{"compound": "Cd2Mg2SSe3", "space_group": "Amm2", "method": "HSE", "lowest zone-centre optic mode frequency (negative when imaginary) [cm⁻¹]": 39.12}
{"compound": "CN2Nb6", "space_group": "P-31m", "method": "optB88-vdW", "volume [Å³ per atom]": 13.9}
{"compound": "OS7Sc4", "space_group": "Cm", "method": "r²SCAN", "volume [Å³ per atom]": 18.7}
{"compound": "zincblende BeSe", "system": "applied [001]–[110] shear of +2.25%", "method": "WC", "elastic strain energy [meV per atom]": 1.781, "shear stress σ_s [GPa]": 1.490}
{"compound": "AuCaPSr", "space_group": "F-43m", "method": "GGA-PBEsol", "volume [Å³ per atom]": 23.7}
{"compound": "CaSb2SnZn", "space_group": "Cmc2_1", "method": "PET-MAD-S 1.6 (machine-learned potential)", "remark": "doubtful: it relaxed to a cell whose proportions differ from the given one's by over 8%", "formation energy from the elements [eV atom⁻¹]": -0.40}
{"compound": "Cd3MgSe4", "space_group": "Pmm2", "method": "GGA-PBEsol", "lowest zone-centre optic mode frequency (negative when imaginary) [cm⁻¹]": 38.06}
{"compound": "AsCa2Ge2PRu4", "space_group": "Amm2", "method": "r²SCAN", "mean P–neighbor distance (5 nearest neighbors) [Å]": 2.376}